Compound  Symmetry  Method  Remark  Energy of formation [eV/atom]
potassium gallium fluoride (KGaF4)  I4/mcm  DFT-PBE  -  -2.6
titanium platinum nickel silicide (TiPt2NiSi4)  Pm  DFT (LDA)  doubtful: it includes the strain energy of another functional's geometry  -0.6
SnSi3O8  C2/m  SevenNet-l3i5 (machine-learned potential)  -  -2.3
ordered Sn0.25Ge0.375Si0.375  Cm  DFT-PBEsol  -  0.1
bismuth aluminum oxide (Bi3AlO6)  R3  DFT-PBE  -  -1.5
GeO8PbSi2  C2/m  SevenNet-0 (machine-learned potential)  -  -1.8
LiZn  Fd-3m  DFT-PBE  -  -0.2
InGa2AlS6  Cm  DFT (LDA)  doubtful: it includes the strain energy of another functional's geometry  -0.8